PBEsol gives the (100) surface of WCo3 (space group Pmmn) (8.1 Å film) a density of states within about 0.2 eV of the Fermi energy of 1.058 states/eV per atom, an electron spin polarization in an energy window around EF of -44.59 % and a maximum site-projected spin moment of 0.925 μB.

HISS predicts that the (100) surface of ScGa (space group Cmcm) (15.8 Å film) has an E_vac − EF of 3.88 eV.

r2SCAN+rVV10 gives Ta3Nb4Mn (110) (space group P4/mmm) (11.3 Å thin film) a surface energy of 2.72 J/m^2.

r2SCAN+SOC predicts that ScZrS (100) (space group P4/nmm) (7.2 Å thin film) (remark: doubtful: it includes the strain energy of another functional's geometry) has a surface energy of 1.47 J/m^2.